Computed values

Nb2MnSi2 (100) (P4/mbm, no. 127), 6.3 Å thick film
functional: r2SCAN+rVV10
remark: not the ground state
electronic DOS in a window of about ±0.2 eV centered on the Fermi energy: 0.686 states/eV per atom
spin polarisation in the vicinity of the Fermi level: -24.32 %
maximum local spin moment: 3.670 μB

Y4HfZrAs5P (Cm)
functional: MACE-MPA-0 (machine-learned potential)
S-wave velocity of the polycrystalline material: 3.082 km/s
Debye characteristic temperature from elastic data: 359.7 K

AuAl7 (Fm-3m), neutral Au vacancy, 64-atom cell, Au-rich
functional: HSE
remark: doubtful: it includes the strain energy of another functional's geometry
E_f: 1.41 eV

GeBiSbTe4 (P21/m)
functional: rev-vdW-DF2
directional harmonic mean hole mass ⟨1/mh*⟩⁻¹: 0.073 mₑ
GeBi2Te4–GeSb2Te4 mixing energy (R-3m endmembers as reference): 0.503 meV per atom

SrIrNiSb2 (100) (P4/nmm, no. 129), 6.8 Å thick film
functional: HISS
electron work function: 3.88 eV

TiMnGaC (P-6m2), B substituting for C, 1 in 8
functional: HSE
electronic DOS in a window of about ±0.4 eV centered on the Fermi energy: 0.273 states/eV per atom
spin polarisation in the vicinity of the Fermi level: -18.92 %
net spin magnetisation per cell: 27.12 μB
maximum local spin moment: 3.694 μB

Zn2SiO4 (R-3, no. 148), substitutional Sb impurity at the Zn site (site 2 of 2), sublattice concentration 1/12
functional: r²SCAN
a-axis length: 14.12 Å
cell parameter along the c axis: 9.355 Å
average distance from the dopant site to its 4 nearest neighbors: 2.235 Å
ΔV_atom/V_atom: 1.159 %

BaCu2O2 (I41/amd, no. 141)
functional: N12-SX
calculated largest spacing between adjacent energy levels near the Fermi level: 2.465 eV
calculated energy gap between occupied and unoccupied states: 2.465 eV

Sn2Se3 (R-3m), sheet, 3 layers
functional: r2SCAN+D3(BJ)
remark: doubtful
energy of cleavage: 0.35 J m-2

Ga4BP4Sb (11-20) (R3m, no. 160), 7.6 Å thick film
functional: HISS
remark: doubtful: this k-mesh is coarse for a metal
CBM depth below vacuum: 4.09 eV

NaSbS2, (001) film, about 11 Å thick, with Tl for the outermost Na
functional: GGA-PBEsol
ionization energy: 4.15 eV

Sc2HfP2 (P4/mbm, no. 127), substitutional Se impurity at the P site, sublattice concentration 1/16
functional: HSE
electronic DOS in a window of about ±0.4 eV centered on the Fermi energy: 0.541 states/eV per atom

Zr4RuRh3 (Amm2, no. 38)
functional: HSE
electronic DOS in a window of about ±0.4 eV centered on the Fermi energy: 0.343 states/eV per atom

HfSnPt2S8 (P1, no. 1), neutral S antisite on the Pt site (site 2 of 2), 24-atom supercell, referenced to the pure elements
functional: DFT-LDA
remark: doubtful: it includes the strain energy of another functional's geometry
E_f: 2.22 eV

ScMn6Ge6 (P6/mmm, no. 191), substitutional Sb impurity at the Ge site (site 3 of 3), sublattice concentration 1/18
functional: PBEsol+DMFT
largest local d moment surviving at long times in the paramagnet: 1.894 μB
largest instantaneous d-shell magnetic moment: 2.600 μB

Ba2AlTe4 (P21/m, no. 11), substitutional As impurity at the Te site (site 1 of 3), sublattice concentration 1/16
functional: DFT-LDA
remark: doubtful: it includes the strain energy of another functional's geometry
substitutional energy: 1.81 eV

Hf3TiBi4 (Pmmn), neutral Hf vacancy (next to 5 Bi, 3 Hf and 1 Ti), 32-atom cell, from the pure elements
functional: r2SCAN+D3(BJ)-ATM
remark: doubtful: it includes the strain energy of another functional's geometry
E_f: 2.27 eV

BaIr2 (P4332, no. 212)
functional: SevenNet-l3i5 (machine-learned potential)
K0: 89 GPa

Ag2VAsO6 (P-1, no. 2), substitutional P impurity at the As site, sublattice concentration 1/4
functional: HSE
remark: doubtful: it includes the strain energy of another functional's geometry
substitutional energy: -3.91 eV

HfRh2Ag (P4/mmm, no. 123)
functional: GGA-PBEsol
electronic DOS in a window of about ±0.4 eV centered on the Fermi energy: 0.824 states/eV per atom

Sn3Ge13 (Cm), neutral Sn vacancy (site 2 of 3), 32-atom cell, Sn-rich
functional: N12
remark: doubtful: it includes the strain energy of another functional's geometry
E_f: 1.60 eV

Ta2AlO6 (P42/mnm), (001) surface, 4.5 Å film
functional: vdW-DF2
remark: doubtful: a missing or small moment may come from starting with too little spin, or none
electron work function: 4.90 eV

SnZnSe2 (P63mc, no. 186), nanosheet, N = 2 layers
functional: HISS
remark: doubtful
ionization energy: 7.03 eV

double perovskite Ba2UZnO6, neutral U antisite on the Ba site, 40 atoms per supercell
functional: GGA-PBEsol
mean radial displacement of the defect's first coordination shell (positive outward): -0.140 Å
largest displacement of a host atom: 0.752 Å